compound  symmetry  functional  result
rhombohedral Y₆AsO₁₂  R3̄, No. 148  r2SCAN meta-GGA  NN As–O separation 1.88 Å; NN Y–O separation 2.18 Å
tetragonal InSn₂Br₅  I4/mcm, No. 140  r2SCAN+rVV10  pressure derivative of the band gap -152 meV/GPa; computed band-gap deformation potential dE_g/d ln V 2.76 eV; computed volume deformation potential of the minimum direct band gap 2.99 eV; hydrostatic bulk modulus 18.2 GPa
BiAlTeO6  P-31c  r2SCAN meta-GGA  in-plane (ab) electron effective mass 0.45 m_e; electron effective mass along c 0.71 m_e
triclinic PaHBr₆  P1̄, No. 2  r2SCAN+rVV10  bromine 4p band centre (filled states only, valence band top at zero) -1.45 eV
Na4RuH6  R-3c  r2SCAN meta-GGA  pressure derivative of the band gap 59.7 meV/GPa; computed band-gap deformation potential dE_g/d ln V -1.44 eV; computed volume deformation potential of the minimum direct band gap -1.47 eV; hydrostatic bulk modulus 24.2 GPa
CaAs3  P-1  r2SCAN meta-GGA  ⟨V_Bader⟩(Ca) 14.6 Å3; ⟨V_Bader⟩(As) 26.4 Å3
triclinic La₃NpO₇  P1̄, No. 2  r2SCAN meta-GGA  density of states effective mass for electrons 8.4 m_e; N_c at 300 K 6.1e+20 per cm³; energy distance to the next-lowest conduction band with the same spin orientation 0.10 eV; energy separation to the opposite-spin conduction band minimum 0.48 eV; effective mass (holes) 13 m_e; valence band DOS mass 4.9 m_e
A15 Nb₃Si  -  r2SCAN meta-GGA  Im ε_inter at ħω = 3 eV 21; Im ε_inter at ħω = 5 eV 12
tetragonal MnFeIr₄Ga₂  P4/mmm, No. 123  r2SCAN meta-GGA  V_zz at the Mn nucleus -0.23 ×10²¹ V/m²; EFG asymmetry (Mn) 0.00; modulus of the manganese nuclear quadrupole coupling e²Qq/h 1.80 MHz; highest-frequency Mn NQR line 0.539 MHz; V_zz at the Fe nucleus 0.37 ×10²¹ V/m²; EFG asymmetry (Fe) 0.00
orthorhombic Zr₂Ga₂Al  Fdd2, No. 43  r2SCAN meta-GGA  average partial charge on zirconium by Bader partitioning 1.24 e; average partial charge on gallium by Bader partitioning -1.45 e; average partial charge on aluminum by Bader partitioning 0.42 e
K2CuCoF6  P4/mmm  r2SCAN+U  total magnetic moment per atom 0.2 μB/atom
rhombohedral Ba₆Gd₂W₃O₁₈  R3̄m, No. 166  r2SCAN meta-GGA  ⟨μ_spin(Gd)⟩ including induced moments 7 μ_B
orthorhombic KHgPuSe₃  Cmcm, No. 63  r2SCAN+rVV10  ⟨V_Bader⟩(K) 21.9 Å3; ⟨V_Bader⟩(Hg) 24.1 Å3; ⟨V_Bader⟩(Pu) 21.3 Å3; ⟨V_Bader⟩(Se) 35.2 Å3
orthorhombic Rb₅I₄Br  Immm, No. 71  r2SCAN+rVV10 shifted to the HSE06 gap  direct optical absorption onset E_onset at 1 μm⁻¹ 4.95 eV; computed onset–gap separation (E_onset − E_gap) 0.04 eV; direct optical absorption onset E_onset at 10 μm⁻¹ 5.88 eV; direct-transition absorption coefficient α(589 nm) 0.00 per μm; maximum theoretical PV efficiency for a 0.5-micrometer-thick absorber (direct absorption only) 0.0 %
orthorhombic potassium tetrathiophosphate  Pnma, No. 62  r2SCAN+rVV10  average partial charge on potassium by Bader partitioning 0.83 e; average partial charge on phosphorus by Bader partitioning 1.59 e; average partial charge on sulfur by Bader partitioning -1.02 e
monoclinic Y₂CdCl₈  C2/m, No. 12  r2SCAN+rVV10 shifted to the HSE06 gap  static index of refraction (electronic only) 1.87; electronic contribution to the dielectric constant 3.50; real refractive index (589 nm) 1.91; long-wavelength birefringence 0.087; birefringence Δn at 589 nm 0.095; V_d 37
hexagonal Hf₆CoTe₂  P6̄2m, No. 189  r2SCAN meta-GGA  Hf-5d N(E_F) per eV per Hf atom 0.57; Co-3d N(E_F) per eV per Co atom 0.47; Te-5s N(E_F) per eV per Te atom 0.010; Te-5p N(E_F) per eV per Te atom 0.036
monoclinic Ce₂Re₂Si₂C  C2/m, No. 12  r2SCAN meta-GGA  NN Re–C separation 1.94 Å; NN Re–Si separation 2.44 Å; NN Ce–C separation 2.71 Å
HfZrRuRh  F-43m  r2SCAN meta-GGA  density of states at the Fermi energy including spin-orbit interaction 0.77 per eV per atom; spin-orbit-corrected cohesive energy E_coh 6.54 eV per atom
orthorhombic Ca₂Au₃  Immm, No. 71  r2SCAN meta-GGA  volume 23 A^3/atom
Zr2CoRhBi2  Pm  r2SCAN+SOC  valence-band spin splitting Δ_v 0.00 meV; valence-band spin-splitting constant 0.06 eV Å; energy separation of the spin-split conduction bands 19 meV; conduction-band spin-splitting coefficient α 0.16 eV Å
triclinic Sr₂CoPdO₆  P1̄, No. 2  r2SCAN+U  ΔE_f -1.8 eV per atom
AgMg5Se6  C2/m  r2SCAN meta-GGA  abs. cross section per particle volume (small sphere in water, 400–700 nm) 2.4 μm²/μm³; abs. cross section per particle volume (small sphere in water, 700–1350 nm) 11 μm²/μm³
orthorhombic BaRhIn₂  Cmcm, No. 63  r2SCAN meta-GGA  resistivity × MFP, worst axis 30.8 ×10⁻¹⁶ Ω m²